| formula | space group | theory | total magnetic moment per atom [μB/atom] |
|---|---|---|---|
| In2CoTe4 | C2 | r2SCAN | 0.43 |